DFT results

| Crystal | Space group | Case | Theory | Remark | Result |
|---|---|---|---|---|---|
| Si on S's site in free-standing monolayer 1T-HfS2 | - | - | dielectric-dependent range-separated hybrid r²SCAN | a shallow level, mostly set by the cell's size; depends on the cell's size; one charge is never the lowest in HSE06 (negative U); such values missed their lab check | transition level above valence band (+2/+1) 2.03 eV; transition level below conduction band (+2/+1) 1.02 eV; transition level relative to the vacuum level (+2/+1) -5.46 eV |
| Sn_Se defect in a free-standing InSe monolayer | - | - | dielectric-dependent range-separated hybrid r²SCAN | such values missed their lab check | transition level above valence band (-1/-2) 2.94 eV; transition level below conduction band (-1/-2) 0.24 eV; transition level relative to the vacuum level (-1/-2) -4.01 eV |
| zircon (ZrSiO₄) | - | P_Zr | DD-RSH-CAM | this method missed its lab check | transition level above valence band (+1/-1) 3.72 eV; transition level below conduction band (+1/-1) 4.26 eV |
| monoclinic InGaZnO₄ (indium gallium zinc oxide) | P2/m | Si_Ga-N_O pair, no cation disorder, lowest-energy defect geometry at each charge | hybrid DFT (HSE06) | not checked against measurements | transition level above valence band (+1/0) 1.54 eV; pressure coefficient of the transition level's height above the valence band (+1/0) -16 meV/GPa; pressure coefficient of the transition level's depth below the conduction band (+1/0) 39 meV/GPa |
| monoclinic WO₃ (tungstic oxide) | P2₁/c | C_O, 4e position, CN = 2 (W), average neighbour distance 1.97 Å | hybrid DFT (HSE06) | not converged with the cell's size; a lower state may be missing; an unsure finite-size correction; the host's gap is unsure | transition level above valence band (+6/+5) 2.62 eV; transition level below conduction band (+6/+5) 0.49 eV |
| hexagonal lanthanum(III) oxide | P-3m1 | Ru_La | hybrid DFT (HSE06) | less sure for a partly filled d or f shell; r2SCAN misplaces the host's 4f levels; an unsure finite-size correction; the carriers may be the host's own; a charge may not be stable; the host's gap may be too narrow | transition level above valence band (+5/+3) 0.76 eV; transition level below conduction band (+5/+3) 4.51 eV |
| magnesium aluminum oxide spinel | Fd-3m | B_Mg | DD-RSH-CAM | a lower state may be missing; the host's gap may be too wide; this method missed its lab check | transition level above valence band (+1/-1) 8.28 eV; transition level below conduction band (+1/-1) 0.95 eV |
| GaN (gallium(III) nitride) | - | W_Ga, total spin moment of 1 μB in the +2 charge state and 2 μB in the +1 charge state | DD-r²SCAN | - | transition level above valence band (+2/+1) 2.03 eV; transition level below conduction band (+2/+1) 1.66 eV |
| m-hafnium dioxide | - | Liᵢ-N_O pair, energetically preferred configuration in each charge state | hybrid DFT (HSE06) | the pair may not be bound; its two charges lie on unlike sites or axes; not checked against measurements | transition level above valence band (+2/0) 1.45 eV; pressure coefficient of the transition level's height above the valence band (+2/0) -6 meV/GPa; pressure coefficient of the transition level's depth below the conduction band (+2/0) 6 meV/GPa |
| free-standing 1T-ZrSe₂ monolayer with P at the Se site | - | - | dielectric-dependent range-separated hybrid r²SCAN | a shallow level, mostly set by the cell's size; depends on the cell's size; one charge is never the lowest in HSE06 (negative U); such values missed their lab check | transition level above valence band (0/-1) 0.51 eV; transition level below conduction band (0/-1) 1.31 eV; transition level relative to the vacuum level (0/-1) -5.98 eV |
| C | Fd-3m | As on C's site, net spin 0 μB at charge +1 and 1 μB at charge 0 | DFT (r2SCAN) | depends on the cell's size; this method missed its lab check | transition level above valence band (+1/0) 4.32 eV; transition level below conduction band (+1/0) 0.03 eV |
| 4H-carborundum | - | Vac_Si-F_C pair, Si_h–C_k site pair, total magnetization 1 μ_B (q = +2) and 2 μ_B (q = +1) | DD-r²SCAN | may be a broken-symmetry spin state | transition level above valence band (+2/+1) 0.95 eV; transition level below conduction band (+2/+1) 2.55 eV |
| AlN (aluminium nitride) | - | B_N | r²SCAN with HSE06 band edges | the host's gap may be too narrow | transition level above valence band (+1/0) 2.11 eV; transition level below conduction band (+1/0) 3.49 eV; transition level above valence band (0/-1) 2.99 eV; transition level below conduction band (0/-1) 2.61 eV; transition level above valence band (-1/-2) 3.81 eV; transition level below conduction band (-1/-2) 1.79 eV |
| substitutional Ti on the Mo site in freestanding 2H-MoS₂ monolayer | - | - | r²SCAN+rVV10 with spin–orbit coupling | such values missed their lab check | transition level above valence band (+1/0) -0.21 eV; transition level below conduction band (+1/0) 1.94 eV; transition level relative to the vacuum level (+1/0) -6.34 eV; transition level above valence band (0/-1) 0.68 eV; transition level below conduction band (0/-1) 1.05 eV; transition level relative to the vacuum level (0/-1) -5.45 eV |
| ferroelectric lithium metatantalate | - | Cu_Li | hybrid DFT (HSE06) | less sure for a partly filled d or f shell; the host's gap is unsure; this method missed its lab check | transition level above valence band (+2/+1) 1.46 eV; transition level below conduction band (+2/+1) 4.02 eV; transition level above valence band (+1/0) 3.10 eV; transition level below conduction band (+1/0) 2.39 eV |
| scandium adatom on free-standing monolayer hexagonal BN | - | - | r²SCAN+rVV10 with spin–orbit coupling | the electrons may not be bound; such values missed their lab check | transition level above valence band (0/-1) 4.91 eV; transition level relative to the vacuum level (0/-1) -1.13 eV |
| zinc-blende SiGe | - | Cᵢ, ordered-alloy cell, N↑ − N↓ equivalent to 0 μB with defect charge 0 and 1 μB with defect charge -1 | DD-r²SCAN | - | transition level above valence band (0/-1) 0.78 eV; transition level below conduction band (0/-1) 0.31 eV |
| interstitial Ti inside the layer in free-standing monolayer 2H-WS2 | - | - | dielectric-dependent range-separated hybrid r²SCAN | the same atoms are lower as another defect; such values missed their lab check | transition level above valence band (-1/-2) 3.05 eV; transition level below conduction band (-1/-2) -0.12 eV; transition level relative to the vacuum level (-1/-2) -3.38 eV |
| Na on W's site in free-standing monolayer 2H-WSe2 | - | - | dielectric-dependent range-separated hybrid r²SCAN | such values missed their lab check | transition level above valence band (-1/-2) 2.23 eV; transition level below conduction band (-1/-2) 0.35 eV; transition level relative to the vacuum level (-1/-2) -3.54 eV |
| tetragonal barium titanium oxide | P4mm | Ta_Ba | DD-RSH-CAM | the perfect host is probably unstable at 0 K; spin-orbit coupling matters here, and is left out; less sure for a partly filled d or f shell | transition level above valence band (+3/+2) 3.36 eV; transition level below conduction band (+3/+2) 0.99 eV |
| rutile magnesium difluoride | P4₂/mnm | O_F | r²SCAN with HSE06 band edges | the host's gap may be too narrow; this method missed its lab check | transition level above valence band (0/-1) 5.17 eV; transition level below conduction band (0/-1) 4.30 eV |
| O on N's site in free-standing monolayer ZrNCl (β) | - | - | rev-vdW-DF2 | a shallow level, mostly set by the cell's size; depends on the cell's size; such values missed their lab check | transition level above valence band (+1/0) 1.59 eV; transition level below conduction band (+1/0) 0.33 eV; transition level relative to the vacuum level (+1/0) -5.29 eV |
| monoclinic ScAl₇N₈ | Cm | Ta_Al, chemically ordered alloy, 2a site, 4 N neighbors, mean bond length 1.91 Å | hybrid DFT (HSE06) | spin-orbit coupling matters here, and is left out; less sure for a partly filled d or f shell; the host's gap may be too narrow | transition level above valence band (+2/+1) 3.29 eV; transition level below conduction band (+2/+1) 2.09 eV; transition level above valence band (+1/0) 3.93 eV; transition level below conduction band (+1/0) 1.44 eV; transition level above valence band (0/-1) 4.67 eV; transition level below conduction band (0/-1) 0.71 eV |
| monoclinic zirconium oxide | P2₁/c | Nᵢ | DD-RSH-CAM | a lower state may be missing; this method missed its lab check | transition level above valence band (+3/+2) 1.83 eV; transition level below conduction band (+3/+2) 4.46 eV; transition level above valence band (+2/+1) 2.97 eV; transition level below conduction band (+2/+1) 3.32 eV |